First-principles data

CaZnAsI (Pmm2) by PBEsol (remark: doubtful) => hole mass (harmonic mean over directions) 1.741 m_e
PbZnSe₂ (P3m1) by rev-vdW-DF2 => hole mass (harmonic mean over directions) 0.540 m_e
WO3 (P1), -1.5% biaxial strain in the (001) plane by PBE (remark: doubtful) => hole mass (harmonic mean over directions) 2.772 m_e
ordered Sn₀.₅Si₀.₅TiO₄ (Cmm2) by PBEsol => hole mass (harmonic mean over directions) 1.723 m_e
GeSi₂O₆ (C2), uniaxially strained by +1.2% along [001] by GLLB-SC (remark: doubtful) => hole mass (harmonic mean over directions) 3.588 m_e
paraelectric lithium metatantalate, at a pressure of 8 GPa by AM05 (remark: doubtful) => hole mass (harmonic mean over directions) 0.735 m_e
HfF₂I₂ (Cmmm), at a pressure of 1.5 GPa by vdW-DF-C09 => hole mass (harmonic mean over directions) 0.624 m_e
WTeO6 (P21) by PBEsol (remark: doubtful) => hole mass (harmonic mean over directions) 1.365 m_e
GeSiO4 (C2221) by PBE => hole mass (harmonic mean over directions) 2.647 m_e
ordered In₀.₅Ga₀.₅S (R3m), under biaxial strain of +2% in the (0001) plane by r²SCAN+D4 => hole mass (harmonic mean over directions) 0.313 m_e
ordered Cd₀.₅Zn₀.₅Te (P4̄m2), under biaxial strain of +2.4% in the (110) plane by r2SCAN => hole mass (harmonic mean over directions) 0.208 m_e, energy relative to the unstrained cell 5.694 meV/atom, mean in-plane stress, positive in tension 1.165 GPa
InGaZnO₄ (indium gallium zinc oxide) (R3m), uniaxially strained by -1% along [112̄0] by PBE+D3(BJ) => hole mass (harmonic mean over directions) 1.091 m_e
ordered InP₀.₈As₀.₂ (I4̄m2), under biaxial strain of -0.75% in the (001) plane by r2SCAN => hole mass (harmonic mean over directions) 0.145 m_e, energy relative to the unstrained cell 0.926 meV/atom, mean in-plane stress, positive in tension -0.701 GPa
Cd2SnMgO4 (P4mm) by LDA+U (remark: doubtful: the gap is so narrow that the bands may be inverted) => hole mass (harmonic mean over directions) 1.350 m_e
GaAl₂PAs₂ (P3m1), uniaxially strained by -1.5% along [0001] by r2SCAN => hole mass (harmonic mean over directions) 0.231 m_e, energy relative to the unstrained cell 2.298 meV/atom, uniaxial stress, positive in tension -2.214 GPa
InGaO3 (R-3) by PW91 => hole mass (harmonic mean over directions) 1.806 m_e